Simulation summary

second transition state for Ga–As bond cleavage in GaCl$_{2}$(H$_{2}$O)-AsH$_{2}$ (GaAs cluster model) by HCl in aqueous solution, 3 further explicit waters, etchant at 1 mol/L, its parts already together, a path on which the metal first binds the new group; at this point: H transfer
functional: ωB97M-V/SMD//B3LYP-D4
WBI(Ga–As_leaving): 0.82
net atomic charge of the gallium centre from intrinsic atomic orbitals: 0.67 e
IAO-derived partial atomic charge on the As being displaced: 0.20 e

TS1 for Ga-As hydrolysis of Ga(OH)$_{2}$(H$_{2}$O)-AsH$_{2}$ (GaAs cluster model) in water, 3 further explicit waters, in pure water, hydrolysis; at this point: H transfer
functional: ωB97M-V/SMD//B3LYP-D4
WBI(Ga–As_leaving): 0.76
net atomic charge of the gallium centre from intrinsic atomic orbitals: 1.15 e
IAO-derived partial atomic charge on the As being displaced: 0.08 e